Simulation summary

r²SCAN predicts that monoclinic AgCuAl₂S₄ in No. 7 has a density of 3.71 g/cm³, an energy above competing phases of 13 meV/atom and a cohesive energy of 4.15 eV/atom.
r²SCAN predicts that orthorhombic Ti₂NbCr₃Ge₃ in No. 38 has a density of 6.82 g/cm³, an energy above competing phases of 12 meV/atom, a cohesive energy of 4.61 eV/atom and a states at Fermi level of 0.33 per eV per atom.
r²SCAN+rVV10 gives CoGaNbS4 in P-3m1 a density of 4.50 g/cm³, an energy above competing phases of 159 meV/atom, a cohesive energy of 4.67 eV/atom and a states at Fermi level of 0.46 per eV per atom.
r²SCAN gives MnHf2TaN5 in Cmcm a density of 10.13 g/cm³, an energy above competing phases of 125 meV/atom, a cohesive energy of 6.65 eV/atom and a states at Fermi level of 0.29 per eV per atom.
r²SCAN+rVV10 gives monoclinic PtSi₂P₄ in No. 10 a density of 4.69 g/cm³, an energy above competing phases of 45 meV/atom and a cohesive energy of 4.67 eV/atom.
r²SCAN gives LuCr4Si2 in Pnnm a density of 6.92 g/cm³, an energy above competing phases of 52 meV/atom, a cohesive energy of 4.27 eV/atom and a states at Fermi level of 0.41 per eV per atom.
r²SCAN gives triclinic InTaF₃ in No. 1 a density of 6.60 g/cm³, an energy above competing phases of 67 meV/atom, a cohesive energy of 5.04 eV/atom and a states at Fermi level of 0.14 per eV per atom.
r²SCAN predicts that monoclinic Hf₂Ni₅N in No. 6 has a density of 11.45 g/cm³, an energy above competing phases of 89 meV/atom, a cohesive energy of 5.75 eV/atom and a states at Fermi level of 0.55 per eV per atom.